Within transition-state theory on rev-vdW-DF2//r2SCAN+rVV10 (no better than guessing on published processes), the initial uptake of tricarbonyl(2,3-dimethylbutadiene)ruthenium with no inhibitor on Mo(110), with half a layer of O in threefold hollows (2×1) versus methylated amorphous SiO2 (a model of SiOCH), with 2.8 Si-CH3 and 1.4 OH per nm² (precursor pressure of 10 Pa) (remark: this method missed its lab check on sticking probabilities; first steps on ideal surfaces, not a film's selectivity; one patch of a glass that a learned potential made; the limits are for a further step that takes 1 s or no time; the slab may have a lower form; this approach missed its lab check on selectivity; uptake on O-covered Mo may be too high; uptake on SiOCH may be too low) is found to have a lower bound on log10[r(O/Mo)/r(SiOCH)] at 350 °C of 6.1.